Formula; Space group; Case; Method; Result
ScLaCa2; P4mm; -; r2SCAN meta-GGA; "mass per unit volume 2.985 g cm⁻³; average nearest-neighbor distance ⟨dNN⟩ 3.536 angstrom; a-axis lattice constant 3.857 angstrom; cell length c 9.871 angstrom; average nearest-neighbor distance at the 12-coordinate Sc site 3.587 angstrom"
ordered Sc0.25Al0.75N; Pm; ε_biax = +2% in the (100) plane; HSE06 hybrid DFT; calculated bandgap energy 4.60 eV
Al2Ti6P; P-62m; -; HSE06 hybrid DFT; DOS within ~0.2 eV of EF 0.449 states/eV per atom
zinc-blende gallium nitride; -; sheared by +2.4% between the [110] and [001] axes; SevenNet-0+D3(BJ) (machine-learned potential); "strain energy 2.616 meV/atom; stress in shear 3.032 GPa"
CsRbCd2P2; P-3m1; on the lattice of CsKCd2P2; r2SCAN0; calculated bandgap energy 2.02 eV
TiWSi3C5; P3m1; -; r2SCAN+D3(BJ)-ATM+SOC; formation energy -0.04 eV atom⁻¹
LaAcAg2Se4; P2/m; -; SevenNet-l3i5 (machine-learned potential); formation energy -1.23 eV atom⁻¹
YInNa2I6; R3; -; DFT (PBEsol); incompressibility 14 GPa
HgMgNaSb; F-43m; -; PET-OMAD-S (machine-learned potential); incompressibility 37 GPa
BeMg3As2O; P4/mmm; -; DFT (PBEsol); DOS within ~0.2 eV of EF 0.115 states/eV per atom
Ir3Mg; Imm2; pressure: 6 GPa; HISS+SOC; "DOS within ~0.2 eV of EF 0.352 states/eV per atom; average vF 6.642 10⁵ m/s"
SnAl3Ta2; Fmmm; -; DFT (PBEsol); DOS within ~0.2 eV of EF 0.337 states/eV per atom
TaPt5; C2/m; +3% biaxial strain in the (001) plane; vdW-DF-C09; calculated bandgap energy 0.00 eV
NaHClBr; Cm; -; AM05; static dielectric constant 7.5
SnTiMg2O6; R3; -; r2SCAN meta-GGA; "ε∞ (isotropic average) 4.039; long-wavelength index of refraction (isotropic average) 2.010; ne − no -0.187"
infinite-layer NiLaO2; -; ε_biax = -1% in the (100) plane; r2SCAN meta-GGA; calculated bandgap energy 0.00 eV